1. C16H20S2 [C222_1, #20]: r2SCAN+rVV10 distance to the convex hull 116 meV atom⁻¹, atomization energy per atom 4.69 eV/atom, mass density 1.42 g cm⁻³